Simulation summary

## amorphous InGaZnO4 of low density (4.75 g/cm³), Zn atom (bonded to 3 O; to 4 O without the defect; 2.50 Å from the defect) at an O vacancy holding two H (charge 0; as two H on metals; the missing O was bonded to 2 In and 1 Zn; nearest metals In at 2.1 Å, In at 2.5 Å, Zn at 2.5 Å, Zn at 2.6 Å and Zn at 3.7 Å)
LAK on r2SCAN geometries results
remark: such values missed their lab check; a learned potential made the glass
C_Q (e²qQ/h) of ⁶⁷Zn: 58.1 MHz